Computed values

Calculations on KTaO3 (space group Pm-3m) with r²SCAN yield a highest phonon at Γ with LO-TO splitting of 798 cm⁻¹.